Relaxed structures from a DFT study of interstitial Na at the threading mixed (a+c) dislocation in AlN (P63mc)

They can include metastable forms and reference structures, such as a clean host or a free molecule. Learned potentials proposed many of the starting structures, and made any amorphous part.

The defect in the dipole's cell (Al336N336Na, charge +3, net moment 2 μB), relaxed in r2SCAN:
673
Lattice="18.421 -18.8895 1.8583 18.7425 18.8895 -2.6399 0 0 9.9566" pbc="T T T"
N 13.569 11.776 -1.679
N 22.911 11.669 -1.529
Al 27.475 7.256 -1.416
N 16.721 11.735 -1.439
N 19.843 11.699 -1.406
Al 25.944 9.885 -1.266
N 21.577 14.379 -1.257
N 18.486 14.417 -1.207
N 15.34 14.478 -1.235
Al 26.055 4.592 -1.052
Al 24.431 7.224 -1.083
Al 13.507 9.918 -1.134
Al 15.114 7.191 -0.994
Al 22.88 9.88 -0.991
Al 24.477 12.534 -0.994
Al 18.262 7.207 -0.881
Al 21.367 7.204 -0.91
Al 16.665 9.902 -0.922
Al 19.794 9.89 -0.879
Al 15.158 12.612 -0.86
N 17.307 17.148 -0.908
N 20.391 17.099 -0.946
Al 16.834 4.511 -0.803
Al 19.954 4.519 -0.775
Al 23.029 4.528 -0.849
Al 18.317 12.588 -0.761
Al 21.42 12.57 -0.801
Al 24.84 1.861 -0.688
Al 27.891 2.038 -0.748
Al 34.518 0.999 -0.589
Al 31.45 1.226 -0.561
Al 18.674 1.821 -0.591
Al 21.761 1.825 -0.616
Al 29.577 -0.475 -0.519
Al 16.994 15.329 -0.529
Al 20.094 15.285 -0.546
Al 26.61 -0.787 -0.421
N 31.846 4.664 -0.334
Al 18.916 18.013 -0.235
Al 9.44 0.473 -0.115
Al 33.406 3.714 -0.085
N 7.093 4.416 -0.017
Al 6.55 0.783 0.055
Al 3.5 0.872 0.078
N 30.395 -4.299 0.161
Al 13.2 -3.682 0.215
Al 28.603 -3.491 0.171
N 28.946 4.673 0.309
N 8.833 7.088 0.299
Al 5.428 3.544 0.391
N 10.382 4.26 0.477
N 27.421 7.266 0.461
N 10.4 9.891 0.455
Al 30.371 -6.2 0.587
Al 8.617 3.449 0.596
N 25.89 9.891 0.62
Al 11.762 -6.341 0.702
N 8.839 -4.545 0.745
Al 30.514 3.942 0.713
Al 7.187 6.208 0.699
N 11.965 7.106 0.656
N 7.204 -7.231 0.81
N 26.039 4.57 0.827
N 24.405 7.22 0.803
N 13.532 9.912 0.786
Al 28.998 6.433 0.873
N 15.127 7.178 0.919
N 22.849 9.895 0.901
N 24.417 12.568 0.894
Al 10.255 -9.003 0.977
Al 10.409 -3.549 1.008
N 32.638 -1.613 1.02
N 13.67 4.397 0.957
N 23.035 4.515 1.043
Al 10.361 6.119 1.042
N 18.268 7.203 1.023
N 21.361 7.203 0.985
Al 27.462 9.017 1.041
N 16.669 9.914 0.986
N 19.781 9.903 1.02
N 15.168 12.645 1.045
N 27.944 1.969 1.126
N 16.849 4.488 1.104
N 19.969 4.506 1.125
N 18.296 12.614 1.141
N 21.379 12.6 1.094
Al 8.78 -6.362 1.228
N 5.854 -4.561 1.196
Al 32.252 -3.436 1.191
N 24.862 1.839 1.212
Al 11.933 8.953 1.205
N 29.546 -0.515 1.346
N 34.516 1.023 1.311
N 31.472 1.322 1.314
N 12.49 1.588 1.307
N 15.593 1.753 1.299
N 18.692 1.8 1.311
N 21.782 1.807 1.286
Al 25.969 6.358 1.303
Al 27.596 3.759 1.384
Al 13.554 6.245 1.418
Al 24.405 8.99 1.376
Al 13.541 11.712 1.41
N 20.038 15.322 1.35
N 16.945 15.352 1.366
N 7.767 -1.936 1.513
N 11.174 -1.557 1.547
N 20.496 -0.902 1.514
N 23.568 -0.886 1.496
N 26.598 -0.792 1.459
Al 12.146 3.437 1.524
Al 22.921 6.311 1.542
Al 15.086 8.997 1.477
N 4.72 -1.832 1.623
N 14.295 -1.009 1.618
N 17.409 -0.919 1.552
Al 24.597 3.645 1.633
Al 16.716 6.304 1.6
Al 19.838 6.308 1.635
Al 18.229 9.001 1.596
Al 21.335 8.987 1.562
Al 16.715 11.7 1.637
Al 22.915 11.652 1.56
N 22.32 -14.388 1.714
N 19.204 -14.338 1.734
N 19.216 -3.61 1.735
N 22.291 -3.61 1.707
N 25.343 -3.569 1.734
Al 34.276 -0.801 1.675
Al 15.318 3.576 1.709
Al 21.54 3.615 1.745
Al 19.843 11.676 1.673
N 18.863 18.05 1.662
Al 7.404 -3.72 1.773
N 16.153 -3.635 1.845
Al 31.294 -0.532 1.829
N 9.427 0.523 1.76
Al 18.447 3.612 1.769
N 33.38 3.78 1.782
Al 15.327 14.429 1.759
Al 21.56 14.353 1.825
N 16.145 -14.274 1.89
N 20.926 -11.687 1.868
N 24.073 -11.741 1.926
N 19.423 -8.993 1.947
N 22.541 -9.022 1.923
N 17.833 -6.309 1.946
N 20.926 -6.315 1.86
N 24.05 -6.319 1.899
N 6.565 0.826 1.949
Al 23.358 0.931 1.924
Al 26.456 1.036 1.872
Al 29.615 1.457 1.932
Al 18.487 14.378 1.855
Al 18.855 -17.974 1.977
N 17.829 -11.647 1.966
N 25.681 -9.047 2.045
Al 4.41 -3.643 2.005
Al 14.125 0.828 1.999
N 3.518 0.897 1.976
Al 17.19 0.898 1.978
Al 20.271 0.911 1.961
N 16.337 -8.986 2.118
N 27.187 -6.32 2.054
N 13.134 -3.787 2.094
N 28.422 -3.427 2.07
Al 28.199 -1.516 2.11
Al 33.062 1.997 2.07
Al 20.377 17.072 2.128
Al 20.732 -15.291 2.223
N 14.76 -11.619 2.232
N 14.775 -6.35 2.173
Al 18.992 -1.8 2.191
Al 22.064 -1.793 2.162
Al 25.135 -1.744 2.164
Al 11.176 0.547 2.153
Al 17.308 17.117 2.157
Al 17.665 -15.249 2.31
Al 15.923 -1.828 2.266
Al 9.36 -1.311 2.301
Al 6.31 -0.998 2.299
N 5.452 3.577 2.298
Al 22.467 -12.616 2.423
N 13.268 -8.99 2.436
Al 17.723 -4.507 2.436
Al 20.776 -4.506 2.359
Al 23.843 -4.496 2.381
Al 26.855 -4.502 2.374
Al 12.865 -2.003 2.377
Al 3.241 -0.919 2.357
Al 19.37 -12.577 2.45
Al 20.975 -9.902 2.503
Al 24.089 -9.94 2.549
Al 19.395 -7.201 2.51
Al 22.487 -7.216 2.479
N 30.437 -6.263 2.477
N 8.633 3.449 2.487
N 30.399 3.706 2.474
Al 16.317 -12.535 2.636
Al 17.897 -9.88 2.609
Al 25.61 -7.232 2.592
N 11.721 -6.399 2.58
Al 14.72 -4.564 2.642
Al 8.181 1.625 2.646
N 7.217 6.225 2.608
N 11.717 -11.597 2.652
Al 27.233 -9.966 2.747
Al 16.344 -7.209 2.679
Al 2.038 1.807 2.677
Al 5.11 1.755 2.663
N 28.951 6.383 2.749
N 10.104 -3.832 2.783
Al 31.958 4.609 2.785
Al 14.842 -9.863 2.867
N 10.201 -9.003 2.858
Al 28.771 -7.169 2.873
N 27.422 8.994 2.923
Al 13.288 -12.478 3.017
Al 13.311 -7.235 3.002
Al 7.093 4.384 3.049
N 10.416 6.121 2.965
N 8.686 -6.378 3.106
Al 11.738 -4.658 3.094
Al 30.587 -4.528 3.122
N 32.184 -3.508 3.099
N 11.965 8.959 3.122
N 27.515 3.68 3.249
N 25.925 6.322 3.189
Al 11.788 -9.854 3.257
N 13.579 6.237 3.328
N 24.374 8.976 3.266
N 13.508 11.831 3.318
N 12.134 3.432 3.418
Al 29.062 4.648 3.41
N 22.887 6.286 3.437
Al 8.799 7.079 3.363
N 15.087 9.026 3.387
N 22.904 11.66 3.448
Al 10.262 -7.268 3.464
N 24.545 3.601 3.525
N 16.707 6.301 3.504
N 19.814 6.295 3.535
N 18.222 9.01 3.499
N 21.318 8.983 3.458
Al 10.352 9.882 3.524
N 16.712 11.741 3.545
N 7.286 -3.668 3.63
N 34.232 -0.778 3.568
N 15.295 3.558 3.614
N 21.498 3.583 3.644
Al 10.42 4.299 3.562
Al 27.474 7.253 3.562
N 19.846 11.689 3.572
N 31.279 -0.584 3.708
N 18.413 3.589 3.672
Al 11.946 7.121 3.716
Al 25.935 9.862 3.721
N 21.592 14.373 3.719
N 15.436 14.507 3.687
Al 8.786 -4.684 3.825
N 23.325 0.891 3.828
N 26.436 0.982 3.781
N 29.567 1.357 3.819
Al 13.485 9.943 3.846
N 18.554 14.396 3.758
N 18.863 -17.951 3.875
Al 7.215 -7.265 3.914
N 4.335 -3.595 3.896
N 14.095 0.797 3.889
N 17.154 0.865 3.877
N 20.233 0.878 3.862
N 33.032 2.042 3.95
Al 26.053 4.593 3.924
Al 24.426 7.217 3.897
N 28.195 -1.568 3.992
N 11.159 0.524 4.01
Al 13.652 4.446 4.017
Al 15.107 7.198 3.983
Al 22.875 9.874 3.988
Al 24.467 12.522 3.984
N 20.406 17.096 4.031
N 20.747 -15.269 4.125
Al 28.386 -3.449 4.073
N 18.957 -1.832 4.09
N 22.039 -1.825 4.065
N 25.131 -1.783 4.071
Al 32.658 -1.669 4.056
Al 23.026 4.526 4.131
Al 18.258 7.208 4.098
Al 21.364 7.202 4.07
Al 16.658 9.908 4.057
Al 19.792 9.885 4.1
Al 15.147 12.646 4.098
N 17.329 17.153 4.071
N 17.665 -15.227 4.203
N 12.859 -2.027 4.247
N 15.888 -1.864 4.159
N 9.42 -1.402 4.195
N 6.286 -0.963 4.197
Al 27.907 2.053 4.218
Al 16.83 4.513 4.175
Al 19.952 4.519 4.204
Al 18.324 12.578 4.215
Al 21.42 12.565 4.176
N 19.367 -12.561 4.346
N 22.48 -12.594 4.326
Al 5.833 -4.597 4.299
N 17.68 -4.535 4.329
N 20.752 -4.528 4.259
N 23.848 -4.513 4.289
N 26.886 -4.477 4.298
N 3.19 -0.875 4.255
Al 24.837 1.868 4.299
N 20.969 -9.895 4.402
N 19.369 -7.21 4.406
N 22.48 -7.221 4.381
Al 34.509 0.992 4.369
Al 31.42 1.229 4.357
Al 12.5 1.673 4.379
Al 15.587 1.794 4.376
Al 18.673 1.821 4.389
Al 21.759 1.825 4.365
Al 17.132 15.321 4.436
Al 20.13 15.281 4.435
N 16.295 -12.514 4.522
N 17.873 -9.874 4.5
N 24.105 -9.927 4.456
N 25.63 -7.217 4.501
N 14.65 -4.59 4.522
Al 29.53 -0.427 4.477
N 8.145 1.653 4.529
Al 17.389 -17.034 4.601
N 16.296 -7.219 4.567
Al 7.73 -2.059 4.615
Al 17.407 -0.892 4.629
Al 20.481 -0.883 4.594
Al 23.551 -0.866 4.577
Al 26.601 -0.765 4.571
N 1.989 1.846 4.575
N 5.072 1.794 4.561
N 31.892 4.706 4.645
N 27.258 -9.975 4.662
N 29.81 -4.46 4.734
Al 4.695 -1.866 4.704
Al 11.283 -1.222 4.72
Al 14.329 -0.952 4.687
Al 18.941 18.019 4.745
Al 19.246 -14.367 4.817
Al 22.343 -14.411 4.79
N 14.797 -9.863 4.752
N 28.766 -7.195 4.781
Al 19.208 -3.593 4.817
Al 22.275 -3.591 4.794
Al 25.364 -3.554 4.842
N 13.242 -12.504 4.894
Al 20.942 -11.696 4.947
N 13.239 -7.236 4.886
Al 20.917 -6.303 4.937
Al 16.166 -3.606 4.933
Al 9.439 0.453 4.895
Al 33.416 3.711 4.891
Al 16.212 -14.306 4.982
Al 24.067 -11.747 4.997
Al 19.435 -8.989 5.029
Al 22.534 -9.017 4.999
Al 17.842 -6.296 5.03
Al 24.021 -6.306 4.966
N 11.619 -4.629 4.955
Al 6.551 0.784 5.035
N 7.098 4.416 4.964
Al 17.868 -11.657 5.054
N 11.741 -9.872 5.138
Al 25.663 -9.035 5.115
Al 27.152 -6.225 5.122
Al 3.5 0.873 5.055
Al 16.368 -8.979 5.208
Al 13.182 -3.681 5.193
Al 14.821 -11.628 5.325
N 10.209 -7.275 5.342
Al 14.802 -6.323 5.268
N 28.947 4.701 5.273
N 8.837 7.1 5.281
Al 5.43 3.544 5.371
N 27.421 7.28 5.442
N 10.409 9.92 5.444
Al 13.314 -8.983 5.535
Al 30.231 -6.138 5.522
N 10.383 4.269 5.456
Al 8.626 3.45 5.582
Al 30.535 4.013 5.629
N 11.966 7.117 5.634
N 25.896 9.907 5.604
Al 11.784 -11.614 5.75
Al 11.775 -6.376 5.69
N 8.734 -4.675 5.662
Al 7.192 6.212 5.679
N 7.183 -7.267 5.796
Na 30.436 -2.72 5.802
N 26.039 4.576 5.803
Al 28.998 6.452 5.848
N 24.407 7.226 5.783
N 13.524 9.947 5.76
N 13.673 4.408 5.934
N 15.125 7.19 5.895
N 22.85 9.897 5.879
N 24.419 12.57 5.869
Al 10.257 -9.018 5.955
Al 10.296 -3.889 6.003
N 32.684 -1.527 5.998
N 23.042 4.513 6.023
Al 10.364 6.127 6.021
N 18.268 7.206 6
N 21.363 7.204 5.964
Al 27.466 9.032 6.022
N 16.668 9.919 5.963
N 19.781 9.905 5.999
N 15.175 12.676 6.007
N 28.006 1.985 6.108
N 16.851 4.494 6.082
N 19.972 4.506 6.103
N 18.296 12.621 6.118
N 21.381 12.601 6.073
Al 8.756 -6.424 6.223
N 5.846 -4.572 6.181
N 24.895 1.829 6.199
Al 11.938 8.966 6.182
N 29.615 -0.675 6.308
N 34.531 1.06 6.277
N 31.461 1.384 6.258
N 12.486 1.608 6.282
N 15.599 1.763 6.278
N 18.699 1.802 6.29
N 21.795 1.804 6.266
Al 25.97 6.364 6.281
N 20.039 15.321 6.333
N 16.936 15.354 6.332
Al 27.599 3.774 6.35
Al 13.556 6.253 6.396
Al 24.409 8.998 6.355
Al 13.536 11.766 6.362
N 17.336 -16.996 6.496
Al 32.915 -3.221 6.529
N 7.791 -1.987 6.495
N 17.427 -0.916 6.529
N 20.514 -0.903 6.494
N 23.601 -0.895 6.475
N 26.678 -0.831 6.467
Al 12.152 3.442 6.503
Al 22.924 6.311 6.521
Al 15.081 9.011 6.452
Al 21.336 8.989 6.541
Al 22.92 11.655 6.538
N 4.731 -1.836 6.601
N 11.308 -1.333 6.596
N 14.34 -0.995 6.587
Al 24.607 3.64 6.613
Al 16.715 6.31 6.577
Al 19.839 6.309 6.613
Al 18.229 9.003 6.574
Al 16.714 11.703 6.608
N 18.867 18.051 6.64
N 22.323 -14.385 6.693
N 19.206 -14.338 6.712
N 19.234 -3.61 6.715
N 22.336 -3.609 6.696
Al 34.339 -0.732 6.664
Al 15.319 3.582 6.687
Al 18.449 3.613 6.746
Al 21.545 3.614 6.723
Al 19.844 11.679 6.652
N 20.929 -11.685 6.847
N 20.934 -6.313 6.837
Al 7.413 -3.772 6.76
N 16.169 -3.63 6.825
N 25.508 -3.589 6.766
Al 31.308 -0.399 6.829
N 9.408 0.483 6.753
Al 26.518 1.023 6.846
N 33.377 3.787 6.763
Al 21.567 14.353 6.807
N 16.15 -14.272 6.868
N 24.078 -11.734 6.906
N 17.832 -11.645 6.945
N 19.426 -8.99 6.926
N 22.546 -9.017 6.902
N 17.838 -6.307 6.924
N 24.062 -6.316 6.871
N 6.562 0.819 6.923
Al 20.28 0.91 6.939
Al 23.379 0.925 6.901
Al 15.367 14.387 6.853
Al 18.489 14.377 6.853
Al 18.852 -17.974 6.951
N 25.697 -9.025 7.025
Al 4.416 -3.645 6.983
Al 14.124 0.835 6.965
N 3.52 0.897 6.953
Al 17.194 0.899 6.954
Al 29.717 1.796 7.025
Al 33.073 2.012 7.046
N 16.34 -8.978 7.096
N 14.778 -6.34 7.15
N 27.231 -6.235 7.054
N 13.155 -3.756 7.058
Al 22.088 -1.792 7.144
Al 25.183 -1.753 7.147
Al 28.283 -1.601 7.147
Al 11.17 0.527 7.132
Al 20.379 17.074 7.112
Al 20.733 -15.29 7.201
N 14.769 -11.599 7.21
Al 15.94 -1.822 7.243
Al 19.006 -1.799 7.17
Al 17.313 17.126 7.152
Al 17.667 -15.251 7.285
Al 20.803 -4.504 7.337
Al 12.903 -1.968 7.348
Al 9.471 -1.478 7.299
Al 6.34 -1.011 7.262
Al 3.255 -0.919 7.334
N 5.454 3.574 7.277
Al 19.372 -12.576 7.428
Al 22.471 -12.612 7.402
N 13.266 -8.965 7.418
Al 17.736 -4.505 7.414
Al 23.924 -4.496 7.35
N 28.84 -3.498 7.384
N 30.372 3.676 7.396
Al 20.979 -9.899 7.481
Al 24.1 -9.927 7.525
Al 19.4 -7.198 7.488
Al 22.499 -7.209 7.457
Al 25.639 -7.195 7.549
N 30.428 -6.103 7.476
N 8.639 3.441 7.469
Al 16.318 -12.53 7.613
N 11.724 -11.582 7.631
Al 17.899 -9.876 7.587
N 11.72 -6.325 7.567
Al 14.724 -4.551 7.612
Al 27.122 -4.434 7.576
Al 8.184 1.604 7.616
Al 5.114 1.749 7.641
N 7.221 6.226 7.586
Al 27.241 -9.949 7.728
Al 16.345 -7.202 7.657
Al 2.043 1.809 7.655
N 28.952 6.373 7.727
Al 14.842 -9.845 7.846
N 10.204 -8.98 7.836
Al 28.807 -7.125 7.843
N 10.177 -3.63 7.765
Al 31.947 4.59 7.765
N 10.418 6.121 7.943
N 27.425 9 7.902
Al 13.303 -12.45 7.998
Al 13.302 -7.201 7.983
Al 7.097 4.38 8.025
N 8.708 -6.327 8.105
Al 11.731 -4.541 8.092
N 11.978 8.954 8.099
Al 11.789 -9.837 8.236
Al 30.516 -4.346 8.239
N 32.277 -3.426 8.189
N 27.517 3.671 8.223
N 25.928 6.322 8.166
N 24.382 8.987 8.243
N 13.584 6.237 8.307
Al 8.803 7.081 8.34
Al 10.277 -7.239 8.442
N 12.14 3.44 8.399
Al 29.056 4.647 8.409
N 22.891 6.29 8.414
N 15.102 9.011 8.362
N 21.321 8.988 8.436
N 34.249 -0.755 8.55
N 24.549 3.598 8.502
Al 10.42 4.294 8.537
N 16.712 6.297 8.482
N 19.818 6.296 8.513
N 18.228 9.009 8.476
Al 10.376 9.887 8.5
N 7.338 -3.689 8.646
N 15.297 3.559 8.594
N 18.415 3.588 8.65
N 21.501 3.584 8.621
N 31.313 -0.529 8.681
N 26.445 0.96 8.747
Al 11.949 7.115 8.695
Al 8.928 -4.599 8.794
N 20.235 0.877 8.839
N 23.327 0.887 8.802
N 29.586 1.377 8.845
N 18.868 -17.947 8.853
Al 7.233 -7.237 8.889
N 4.348 -3.597 8.875
N 14.094 0.8 8.861
N 17.155 0.865 8.853
N 33.038 2.047 8.929
N 22.045 -1.827 9.043
N 25.137 -1.793 9.042
N 11.152 0.555 9.011
Al 13.655 4.448 8.995
N 20.748 -15.267 9.103
N 15.89 -1.861 9.142
N 18.96 -1.833 9.069
N 28.246 -1.703 9.072
Al 32.667 -1.615 9.091
N 17.666 -15.219 9.181
N 20.764 -4.53 9.234
N 23.884 -4.524 9.249
N 12.874 -2.019 9.227
N 9.404 -1.363 9.195
N 6.28 -0.963 9.164
N 3.19 -0.876 9.233
N 19.367 -12.559 9.324
N 22.481 -12.594 9.303
Al 5.851 -4.6 9.275
N 17.686 -4.536 9.307
Al 12.505 1.683 9.349
N 20.971 -9.894 9.38
N 24.108 -9.927 9.431
N 19.371 -7.209 9.384
N 22.488 -7.219 9.361
Al 15.587 1.793 9.35
N 16.291 -12.512 9.5
N 17.871 -9.873 9.478
N 16.294 -7.221 9.546
N 25.645 -7.219 9.462
N 14.658 -4.59 9.496
N 27.072 -4.462 9.494
N 8.134 1.665 9.509
N 5.07 1.792 9.54
Al 17.403 -17.019 9.583
N 27.271 -9.961 9.643
Al 7.73 -2.034 9.584
Al 11.27 -1.217 9.62
Al 17.409 -0.891 9.608
Al 20.483 -0.884 9.571
Al 23.556 -0.868 9.554
N 1.989 1.846 9.554
N 14.789 -9.866 9.732
Al 4.696 -1.865 9.679
Al 14.329 -0.946 9.666
Al 19.248 -14.363 9.795
Al 22.345 -14.412 9.767
N 28.842 -7.148 9.757
Al 19.214 -3.594 9.793
Al 22.292 -3.596 9.76
Al 25.384 -3.554 9.807
N 13.228 -12.52 9.877
Al 20.942 -11.695 9.925
N 13.229 -7.225 9.865
Al 20.92 -6.304 9.915
Al 24.032 -6.309 9.944
Al 16.171 -3.606 9.909
Al 16.211 -14.301 9.962
Al 17.866 -11.656 10.031
Al 24.068 -11.748 9.973
Al 19.435 -8.989 10.007
Al 22.535 -9.018 9.975
Al 17.842 -6.297 10.008
N 11.614 -4.591 9.958
N 11.735 -9.869 10.116
Al 25.663 -9.04 10.091
Al 27.173 -6.3 10.117
Al 16.365 -8.982 10.186
Al 14.8 -6.324 10.245
Al 14.813 -11.634 10.306
N 10.207 -7.257 10.316
Al 13.307 -8.977 10.511
Al 11.779 -11.612 10.731
N 17.34 -16.992 11.478
